Simulation summary

With CCSD(T)//ωB97X-D3(BJ), we obtain for oxygen atom transfer between MoO2I2 and CO to give MoOI2 and CO2 in the gas phase (remark: the same calculation in ωB97M-V missed its lab check on transition metals' reaction enthalpies) a ΔH of reaction at 298 K of 67.5 kJ mol⁻¹. Calculations on the gas-phase protolysis NbCl5 + H2O2 → Nb(OOH)Cl4 + HCl with r2SCAN-D4//ωB97X-D3(BJ) (remark: the same calculation in ωB97M-V missed its lab check on transition metals' reaction enthalpies) yield a ΔH of reaction at 298 K of -33.3 kJ mol⁻¹. Calculations on the homogeneous gas reaction NbCl5 + SiCl2 → Nb(SiCl3)Cl4 (bond insertion) with r2SCAN-D4//ωB97X-D3(BJ) (remark: the same calculation in ωB97M-V missed its lab check on transition metals' reaction enthalpies) yield a ΔH of reaction at 298 K of -138.4 kJ mol⁻¹. With PBE0-D3(BJ)//ωB97X-D3(BJ), we obtain for the gas-phase reaction HF + Si(OSiH3)3 → H + SiF(OSiH3)3 (second reactant: a molecular model of an E′ centre, which is a threefold Si with an unpaired electron; surface modeled: silica) (remark: not checked against measurements) a ΔH of reaction at 298 K of -114.0 kJ mol⁻¹. With r2SCAN-D4//ωB97X-D3(BJ), we obtain for the metathesis reaction CoCl2 + Al(CH3)3 → Co(CH3)Cl + Al(CH3)2Cl in the gas phase (remark: not checked against measurements) a ΔH of reaction at 298 K of -3.4 kJ mol⁻¹. With PBE0-D3(BJ), we obtain for the gas-phase reaction CH3N(CH3)CHO → HN(CH3)2 + CO (remark: not checked against measurements) a molar reaction enthalpy at 298 K of 107.5 kJ mol⁻¹ and a ΔS_reaction (T = 298 K, P = 1 bar) of 152 J/(mol K). Calculations on the gas-phase reaction MoF6 + Si(NH2)4 → Mo(NH2)F5 + SiF(NH2)3 (second reactant: a molecular model of an amino group; surface modeled: silicon nitride) with PBE0-D3(BJ)//ωB97X-D3(BJ) (remark: not checked against measurements) yield a ΔH of reaction at 298 K of -66.4 kJ mol⁻¹. Calculations on the gas-phase abstraction WH2Cp2 + CH3 → WHCp2 + CH4 with PBE0-D3(BJ)//ωB97X-D3(BJ) (remark: the same calculation in ωB97M-V missed its lab check on transition metals' reaction enthalpies; strong spin-orbit coupling is left out) yield a ΔH of reaction at 298 K of -130.1 kJ mol⁻¹. Calculations on the gas-phase reaction WO2Br → WOBr + O with ωB97M-V//PBE0-D3(BJ) (remark: not checked against measurements) yield a molar reaction enthalpy at 298 K of 666.6 kJ mol⁻¹. Calculations on the gas-phase reaction Si(CH3)3(OCH(CH2N(CH3)2)(CH3)) → CH3CHCHN(CH3)CH3 + Si(CH3)3(OH) with ωB97M-V//PBE0-D3(BJ) (remark: not checked against measurements) yield a molar reaction enthalpy at 298 K of 41.0 kJ mol⁻¹. Calculations on the gas-phase reaction Sc(NiPr2)3 → ScH(NiPr2)2 + iPrN=CMe2 with r2SCAN-D4//PBE0-D3(BJ) (remark: not checked against measurements) yield an enthalpy change of the reaction at 298 K of 172.4 kJ mol⁻¹. Calculations on the gas-phase reaction Si(CH3)3(NHSi(CH3)3) + cyclo[CH2SiH2CH2SiH2] → Si(CH3)3(CH2SiH2CH2SiH2NHSi(CH3)3) (second reactant: a molecular model of a carbosilane ring of two Si; surface modeled: a low-k organosilicate) with PBE0-D3(BJ)//ωB97X-D3(BJ) (remark: not checked against measurements) yield a ΔH of reaction at 298 K of -93.8 kJ mol⁻¹. Calculations on the gas-phase reaction CH3CH(CH3)OH → CH3CHOH + CH3 with r2SCAN-D4//PBE0-D3(BJ) (remark: not checked against measurements) yield a molar reaction enthalpy at 298 K of 324.3 kJ mol⁻¹. Calculations on the gas-phase reaction CH3N(CH3)CHCH2 → CH3NCHCH2 + CH3 with rev-vdW-DF2//PBE0-D3(BJ) yield a molar reaction enthalpy at 298 K of 283.5 kJ mol⁻¹. With PBE0-D3(BJ)//ωB97X-D3(BJ), we obtain for the silyl-transfer reaction MoOCl4 + Si2H6 → MoO(SiH3)Cl3 + SiH3Cl in the gas phase (remark: not checked against measurements) a ΔH of reaction at 298 K of -54.8 kJ mol⁻¹. Calculations on the gas-phase reaction SnH3(iPr) → SnH4 + propene with r2SCAN-D4//PBE0-D3(BJ) (remark: not checked against measurements) yield an enthalpy change of the reaction at 298 K of 91.0 kJ mol⁻¹. Calculations on the gas-phase reaction Al(OtBu)3 + HF → AlF(OtBu)2 + tBuOH with r2SCAN-D4//PBE0-D3(BJ) (remark: not checked against measurements) yield an enthalpy change of the reaction at 298 K of -43.5 kJ mol⁻¹. Calculations on the gas-phase reaction HfF4 + H2O → HfF3(OH) + HF with r2SCAN-D4//PBE0-D3(BJ) (remark: not checked against measurements) yield an enthalpy change of the reaction at 298 K of 43.8 kJ mol⁻¹. With ωB97M-V//ωB97X-D3(BJ), we obtain for the formation of SiH3N(CH2)(CH3) and CH4 from SiH3N(CH3)2 and CH3 via gas-phase abstraction a ΔH of reaction at 298 K of -57.5 kJ mol⁻¹, a reaction Gibbs free energy (T = 100 °C, p = 1 bar) of -58.4 kJ mol⁻¹, a reaction Gibbs free energy (T = 200 °C, p = 1 bar) of -58.6 kJ mol⁻¹, a reaction Gibbs free energy (T = 300 °C, p = 1 bar) of -58.8 kJ mol⁻¹ and a reaction Gibbs free energy (T = 400 °C, p = 1 bar) of -58.9 kJ mol⁻¹. Calculations on the homogeneous gas-phase ligand metathesis GaF3 + SiH3N(CH3)2 → Ga(N(CH3)2)F2 + SiH3F with CCSD(T)//ωB97X-D3(BJ) (remark: not checked against measurements) yield a ΔH of reaction at 298 K of -64.4 kJ mol⁻¹. Calculations on the gas-phase reaction Zn(NMe2)2 + NH3 → Zn(NH2)(NMe2) + HNMe2 with PBE0-D3(BJ) (remark: not checked against measurements) yield an enthalpy change of the reaction at 298 K of -7.4 kJ mol⁻¹ and an entropy of reaction, ΔS_rxn (T = 298 K, P = 1 bar) of 31 J/(mol K). Calculations on the gas-phase reaction Si(CH3)2(N(CH3)2)2 + Si(OH)(OSiH3)3 → Si(CH3)2(N(CH3)2)(OSi(OSiH3)3) + HN(CH3)2 (second reactant: a molecular model of a lone silanol; surface modeled: silica) with r2SCAN-D4//ωB97X-D3(BJ) (remark: not checked against measurements) yield a ΔH of reaction at 298 K of -82.8 kJ mol⁻¹. Calculations on the gas-phase reaction Si(CH3)3(OH) → Si(CH3)2(OH) + CH3 with ωB97M(2)//PBE0-D3(BJ) (remark: not checked against measurements) yield a molar reaction enthalpy at 298 K of 396.6 kJ mol⁻¹. Calculations on the gas-phase reaction SiCl3(CH2CH2CH3) + SiH(OSiH3)3 → Si(OSiH3)3(SiCl2(CH2CH2CH3)) + HCl (second reactant: a molecular model of a hydride; surface modeled: silica) with PBE0-D3(BJ)//ωB97X-D3(BJ) (remark: not checked against measurements) yield a ΔH of reaction at 298 K of 90.2 kJ mol⁻¹. With r2SCAN-D4//ωB97X-D3(BJ), we obtain for the gas-phase insertion MoO2Br2 + SiH2 → MoO2(SiH2Br)Br (remark: the same calculation in ωB97M-V missed its lab check on transition metals' reaction enthalpies; a species has a lower, rearranged form) a ΔH of reaction at 298 K of -207.9 kJ mol⁻¹. Calculations on the gas-phase reaction Al(CH3CH(CH2)CH3)2(CH2CHCH2) → Al(CH3CH(CH2)CH3)(CH2CHCH2)(CH3CHCH2) + CH3 with ωB97M(2)//PBE0-D3(BJ) (remark: not checked against measurements) yield a molar reaction enthalpy at 298 K of 331.1 kJ mol⁻¹. Calculations on the gas-phase reaction MoCl4 + SiH4 → MoHCl3 + SiH3Cl with r2SCAN-D4//PBE0-D3(BJ) (remark: not checked against measurements) yield an enthalpy change of the reaction at 298 K of 31.0 kJ mol⁻¹. With PBE0-D3(BJ)//ωB97X-D3(BJ), we obtain for the gas-phase reaction Hf(MeCp)2(CH3)2 + Si(OH)2(OSiH3)2 → Hf(OSi(OH)(OSiH3)2)(MeCp)(CH3)2 + MeCpH (second reactant: a molecular model of a geminal silanol; surface modeled: silica; MeCpH: 1-methylcyclopentadiene) (remark: not checked against measurements) a ΔH of reaction at 298 K of -19.4 kJ mol⁻¹. Calculations on the gas-phase reaction PH2(NHMe) → PH3 + HN=CH2 with PBE0-D3(BJ) (remark: not checked against measurements) yield an enthalpy change of the reaction at 298 K of 104.4 kJ mol⁻¹ and an entropy of reaction, ΔS_rxn (T = 298 K, P = 1 bar) of 144 J/(mol K). With PBE0-D3(BJ), we obtain for the gas-phase reaction Ni(dmap)2 + H2 → NiH(dmap) + Hdmap (dmap: 1-dimethylamino-2-propoxo) (remark: not checked against measurements; a ground state's spin is unsure) an enthalpy change of the reaction at 298 K of 139.0 kJ mol⁻¹ and an entropy of reaction, ΔS_rxn (T = 298 K, P = 1 bar) of 123 J/(mol K). With PW6B95-D3(BJ)//ωB97X-D3(BJ), we obtain for the vapor-phase oxidative addition (OA) step PtCl2(CO)2 + CH3OH → PtH(CH3O)Cl2(CO)2 (remark: the same calculation in ωB97M-V missed its lab check on transition metals' reaction enthalpies) a ΔH of reaction at 298 K of 186.1 kJ mol⁻¹. With r2SCAN-D4//ωB97X-D3(BJ), we obtain for the gas-phase abstraction RhF6 + CH3 → RhF5 + CH3F (remark: the same calculation in ωB97M-V missed its lab check on transition metals' reaction enthalpies) a ΔH of reaction at 298 K of -178.2 kJ mol⁻¹.